Simulation summary

[r2SCAN+rVV10] orthorhombic thionyl fluoride (#29), (110) facet: surface formation energy = 0.11 J/m²
[r²SCAN] orthorhombic Y4GaSe3 (yttrium gallium selenide) (#63), (010) facet: surface formation energy = 0.52 J/m²
[r2SCAN+rVV10] tetragonal BiZnAlS4 (bismuth zinc aluminum sulfide) (#126), (100) facet (remark: perhaps lowered by a distortion): surface formation energy = 0.42 J/m²
[r²SCAN] tetragonal YHfZr4GeNbO16 (#111), (111) facet: surface formation energy = 1.46 J/m²
[r2SCAN+rVV10] triclinic Mg4HgCd2ZnSb16 (#1), (010) facet: surface formation energy = 0.61 J/m²
[r²SCAN] cubic Sc2Rh6B (scandium rhodium boride) (#225), (100) facet: surface formation energy = 2.40 J/m²
[r2SCAN+rVV10] tetragonal BiTh2Te3 (bismuth thorium telluride) (#115), (111) facet: surface formation energy = 0.55 J/m²
[r²SCAN] tetragonal FeGa intermetallic (#123), (201) facet: surface formation energy = 1.39 J/m²
[DFT-LDA] half-Heusler TiNiSb, (111) facet, non-spin-polarized: surface formation energy = 1.43 J/m²
[r²SCAN] Sn5TeS4 (Pnma), (051) surface (remark: perhaps lowered by a distortion): surface formation energy = 0.20 J/m²
[r²SCAN] orthorhombic ordered Ge0.5Si0.5O2 (#65), (010) facet: surface formation energy = 1.28 J/m²
[r²SCAN] CdZn3B6O13 (R3m), (13-41) surface (remark: may be polar): surface formation energy = 1.42 J/m²
[r²SCAN] BaSiO3 (C2/c), (10-1) surface: surface formation energy = 0.58 J/m²
[r2SCAN+rVV10] trigonal HgBi2 intermetallic (#164), (01-12) facet (remark: perhaps lowered by a distortion): surface formation energy = 0.44 J/m²
[r²SCAN] monoclinic SrYAlTiO6 (#7), (111) facet: surface formation energy = 1.43 J/m²
[r²SCAN] orthorhombic MoRe2Os intermetallic (#25), (101) facet: surface formation energy = 2.93 J/m²
[r2SCAN+rVV10] triclinic LiMoOCl2F3 (#2), (01-1) facet: surface formation energy = 0.26 J/m²
[r²SCAN] monoclinic ZnAlSiAsTe3 (#8), (001) facet (remark: may be polar): surface formation energy = 0.65 J/m²
[r²SCAN] rhombohedral PtBe4Al intermetallic (#166), (01-12) facet: surface formation energy = 1.80 J/m²
[r2SCAN+rVV10] LiIn4P3Te2 (I-4m2), (001) surface: surface formation energy = 0.43 J/m²
[r2SCAN+rVV10] KAcS2 (R-3m), (10-17) surface: surface formation energy = 0.55 J/m²
[r2SCAN+rVV10] orthorhombic Sr2Ag4Nb3O10 (strontium silver niobium oxide) (#65), (110) facet: surface formation energy = 1.15 J/m²
[r²SCAN] tetragonal HgGaAlSiAs4 (#82), (110) facet: surface formation energy = 0.65 J/m²
[r²SCAN] tetragonal Mg2InSbN4 (#121), (110) facet: surface formation energy = 2.06 J/m²
[r²SCAN] tetragonal Pb2TeF2 (#139), (112) facet: surface formation energy = 0.27 J/m²
[r²SCAN] Sn3As3P (I213), (100) surface: surface formation energy = 0.44 J/m²
[r²SCAN] rhombohedral Lu2PtB3C3Bi (#146), (01-18) facet: surface formation energy = 1.53 J/m²
[r2SCAN+rVV10] trigonal Sc2Cd2O (scandium cadmium oxide) (#164), (01-11) facet: surface formation energy = 1.14 J/m²
[r²SCAN] GeSi3C4 (P-4m2), (001) surface: surface formation energy = 3.20 J/m²
[r²SCAN] orthorhombic Pt5Ga3 intermetallic (#65), (221) facet: surface formation energy = 1.23 J/m²
[r²SCAN] trigonal LiLuMg18Se16S4 (#156), (0001) facet: surface formation energy = 0.25 J/m²
[r²SCAN] orthorhombic ZnCoRhO4 (zinc cobalt rhodium oxide) (#74), (110) facet, non-spin-polarized: surface formation energy = 1.68 J/m²